{"formula": "hexagonal BaAg₅(112̄1)/hexagonal NiAs(101̄0)", "xc": "r2SCAN+rVV10", "work of interfacial separation [J m-2]": 1.67, "shortest interfacial contact distance [Å]": 2.57, "contact potential [eV]": -1.76}
{"formula": "crystalline Nb₃TiN₄ on top of Al₂O₃, with 2 O/nm² at the interface", "xc": "DFT-r2SCAN", "remark": "a learned potential made the glass; this method failed its lab check", "WF_eff [eV]": 4.880}
{"formula": "Cr(110) on a Ti-terminated 312 MAX-structured Ti₃SiC₂(0001) substrate", "xc": "r2SCAN+rVV10", "remark": "this method failed its lab check", "work of separation (WoS) [J m-2]": 4.01, "adhesion energy Wad (capped at twice the metal's surface energy) [J m-2]": 4.01}
{"formula": "Fm-3m Na2S(111) on R-3 Te4O9(0001)", "xc": "r2SCAN+rVV10", "work of interfacial separation [J m-2]": 0.61, "shortest interfacial contact distance [Å]": 2.32, "interface dipole potential [eV]": -1.22}
{"formula": "Os(0001) on IrSi(011) (MnP structure)", "xc": "r2SCAN+rVV10", "work of separation (WoS) [J m-2]": 4.16, "adhesion energy Wad (capped at twice the metal's surface energy) [J m-2]": 4.16, "contact angle [deg]": 82, "equilibrium interfacial distance d0 [Å]": 1.91}
{"formula": "cubic NiAl(110)/cubic Na₂S(111)", "xc": "r2SCAN+rVV10", "shortest interfacial contact distance [Å]": 2.42, "interface dipole potential [eV]": 2.00}
{"formula": "I41/amd Sn(110) on P-3m1 HfS2(0001)", "xc": "r2SCAN+rVV10", "remark": "this method failed a lab check: work of separation", "work of interfacial separation [J m-2]": 0.34}
{"formula": "Si0.28125Ge0.71875/Si0.5Ge0.5 on Ge(001)", "xc": "HSE06 + spin-orbit coupling", "conduction band lineup (Si₀.₅Ge₀.₅ measured from Si₀.₂₈₁₂₅Ge₀.₇₁₈₇₅) [eV]": -0.226, "valence band lineup (Si₀.₂₈₁₂₅Ge₀.₇₁₈₇₅ measured from Si₀.₅Ge₀.₅) [eV]": 0.119, "computed Eg(Si₀.₂₈₁₂₅Ge₀.₇₁₈₇₅) [eV]": 0.774, "computed Eg(Si₀.₅Ge₀.₅) [eV]": 0.668}